Calculated properties

HSE06 predicts that ZrTiV4 in F-43m has a lowest ω_opt(Γ) (< 0 if imaginary) of -143.1 cm-1.
rVV10 predicts that delafossite AgAlO2 in R-3m, No. 166 (+0.8% (0001) biaxial strain) has a calculated smallest valence-to-conduction band gap at the same k-point of 2.873 eV.
LDA predicts that Mo2Al in I4/mmm, No. 139 has a DOS near EF (about ±0.2 eV) of 0.794 states/eV per atom and a mean magnitude of the group velocity on the Fermi surface of 3.443 10⁵ m/s.
r2SCAN+SOC predicts that K5AuBr4 in C2/m, No. 12 has a calculated band gap Eg of 3.66 eV.
r2SCAN gives TiSnS2Se2 in C2 a volume of 28.9 A^3/atom.
PET-OMAD-S (machine-learned potential) gives CsCl-type LiHg a polycrystalline P-wave velocity of 2.450 km s⁻¹, a shear sound speed (polycrystalline) of 1.293 km s⁻¹ and a Debye temperature from elastic constants of 166.7 K.
PBEsol gives Pb2CrSbO6 in C2/m a formation energy of -1.44 eV/atom.
PBEsol predicts that KAgCl2 in C2/m has a highest phonon frequency at q = 0 for the cell used in the calculation of 339.2 cm-1.